DFT results

orthorhombic OsOF3 [Cmcm, no. 63], atomically thin sheet, 2 layers thick by rVV10 (remark: doubtful) => D(E) averaged from about 0.2 eV below to about 0.2 eV above EF 0.162 states/eV per atom